DFT results

Compound  Space group  Method  Computed band-gap energy [eV]
Sr₂Cu(HSeO₃)₂(SeO₃)₂  P1̄  HSE06 hybrid DFT  4.11